TiVMoO6 [P42nm] / r2SCAN+U shifted to the HSE06 gap / refractive index at 589 nm (E ⊥ c): 2.84 / refractive index n<sub>c</sub> at 589 nm: 2.87
Sr2Ag3Zn4Ga [P-4m2] / r2SCAN / reflectivity at 450 nm: 72 % / reflectivity at 550 nm: 78 % / reflectivity at 633 nm: 76 % / reflectivity at 650 nm: 75 %
Ba4GaAs4 [P42/nmc] / r2SCAN+rVV10 / K<sub>0</sub>: 40 GPa
Rb<sub>3</sub>AgCd<sub>2</sub>F<sub>9</sub> [No. 164] / r2SCAN / ρλ along the worst axis: 413 ×10⁻¹⁶ Ω m² / spin polarization of the current: -100 %
MgZnSe<sub>2</sub> [No. 8] / r2SCAN+rVV10 / ratio of bulk modulus to shear modulus: 2.67 / longitudinal wave velocity: 4.54 km s⁻¹ / shear sound velocity: 2.27 km s⁻¹ / average sound speed v<sub>avg</sub>: 2.55 km s⁻¹ / Debye temperature θ<sub>D</sub>: 262 K / κ<sub>min</sub>: 0.60 W/m·K
PbZrO<sub>3</sub> [No. 8] / HSE06 / calculated bandgap: 3.66 eV
Y<sub>5</sub>Pt<sub>2</sub>Ag [No. 140] / r2SCAN / DOS at the Fermi level: 0.87 per eV per atom
Pb2LaSbO6 [R-3] / HSE06 / calculated E<sub>g</sub>^dir: 4.00 eV / calculated band gap with SOC: 3.78 eV / calculated minimum direct band gap with spin-orbit coupling: 3.78 eV
TaPt<sub>9</sub>In<sub>2</sub> [No. 123] / r2SCAN / K<sub>0</sub>: 233 GPa
AgZnAsS3 [Cc] / r2SCAN / average Bader volume of Ag: 21.1 Å^3 / average Bader volume of Zn: 13.3 Å^3 / average Bader volume of As: 18.2 Å^3 / average Bader volume of S: 24.4 Å^3
C<sub>9</sub>H<sub>7</sub>CrO<sub>3</sub> [No. 2] / r2SCAN + SOC / band gap E<sub>g</sub> including spin-orbit coupling (r2SCAN): 2.18 eV
C<sub>18</sub>H<sub>16</sub> [No. 15] / r2SCAN+rVV10 shifted to the HSE06 gap / static refractive index n(0): 1.94 / ion-clamped dielectric constant: 3.77 / optical constant n at 589 nm: 2.08 / static electronic birefringence: 0.236 / birefringence value (Δn) at λ = 589 nm: 0.334 / Abbe number: 6.8